## ZnCuY2Sb2O2 [P-4m2, No. 115]
MACE-MPA-0 (machine-learned potential) results
formation energy: -1.70 eV per atom

## Sr3BaAsSe2I [Pm, No. 6]
hybrid DFT (HSE06) results
formation energy: -1.90 eV per atom

## Ga5P2As3 [I-4m2, No. 119]
MACE-MPA-0 (machine-learned potential) results
formation energy: -0.38 eV per atom

## Mg6PtIn2 [P-62m]
MS1 results
formation energy: -0.35 eV per atom

## CdLiKTe2 [P3m1, No. 156]
DFT (PBEsol) results
formation energy: -0.81 eV per atom

## V2Ta3CN4 [P-6m2, No. 187]
r2SCAN-L results
formation energy: -1.06 eV per atom

## Al4GaInSb6 [P3m1, No. 156]
DFT (PBEsol) results
formation energy: -0.09 eV per atom

## AgAl2O3Cl [Cm]
r2SCAN+D3(BJ) results
remark: doubtful: it includes the strain energy of another functional's geometry
formation energy: -2.36 eV per atom

## InPt6Ge [I-42m, No. 121]
rev-vdW-DF2 results
remark: doubtful: it includes the strain energy of another functional's geometry
formation energy: -0.27 eV per atom

## In3Rh4Pd2Gd3 [Imm2, No. 44]
PET-OMat-S (machine-learned potential) results
formation energy: -0.70 eV per atom

## YSc4GaN6 [Pmmm]
LAK results
remark: doubtful: it includes the strain energy of another functional's geometry
formation energy: -1.66 eV per atom

## Al3RhCa2 [R-3m, No. 166]
DFT (PBEsol) results
formation energy: -0.51 eV per atom

## Al2ZrSi [Cmcm, No. 63]
SCAN+rVV10 results
formation energy: -0.46 eV per atom

## Sr4GeSI2 [P2/m, No. 10]
optB88-vdW results
formation energy: -1.66 eV per atom

## AlIn5Sb6 [R3, No. 146]
DFT (PBEsol) results
formation energy: -0.07 eV per atom

## HgCu2SiSe2Te2 [Fmm2, No. 42]
r2SCAN+rVV10 results
remark: doubtful: it includes the strain energy of another functional's geometry
formation energy: -0.22 eV per atom

## Al3In3P5As [P3m1, No. 156]
hybrid DFT (HSE06) results
remark: doubtful: it includes the strain energy of another functional's geometry
formation energy: -0.48 eV per atom

## Ga3AlSbAs3 [Amm2]
DFT (r2SCAN) results
formation energy: -0.42 eV per atom

## PSCl [P3m1, No. 156]
RPA@r2SCAN results
remark: doubtful: it includes the strain energy of another functional's geometry
formation energy: -0.15 eV per atom

## GaCdAsS [R3m, No. 160]
DFT-LDA results
formation energy: -0.50 eV per atom

## NbCs2F4 [I4/mmm, No. 139]
hybrid DFT (HSE06) results
remark: doubtful: this method may have relaxed the cell to another structure than the given one
formation energy: -2.30 eV per atom

## InAlB2Sb4 [Pmm2]
PBEsol+D3 results
remark: doubtful: it includes the strain energy of another functional's geometry
formation energy: 0.35 eV per atom

## PbIn5Fe6 [Immm, No. 71]
SOGGA11 results
formation energy: 0.02 eV per atom

## ZrNb2MoS8 [P3m1]
optPBE-vdW results
remark: doubtful
formation energy: -1.20 eV per atom

## Zn3Au3Mg2 [Amm2, No. 38]
DFT (PBEsol) results
formation energy: -0.30 eV per atom

## fluorite-type NiSi2
RPA@r2SCAN results
formation energy: -0.22 eV per atom
experiment: formation enthalpy = -20.85 kcal/mol (298 K)

## Zn4Se3Te [Cm, No. 8]
rev-vdW-DF2 results
formation energy: -0.58 eV per atom

## Ru2DyP2 [I4/mmm, No. 139]
DFT (r2SCAN) results
formation energy: -1.15 eV per atom

## Al5TiY4 [P4/mmm, No. 123]
DFT (r2SCAN) results
formation energy: -0.42 eV per atom

## Mg2Cd3HgTe6 [P3m1]
DFT-LDA results
formation energy: -0.48 eV per atom

## NiVSi [C2/m, No. 12]
r2SCAN+rVV10 results
formation energy: -0.46 eV per atom

## Mg3Pt6CoNi2 [C2/m]
DFT (r2SCAN) results
formation energy: -0.50 eV per atom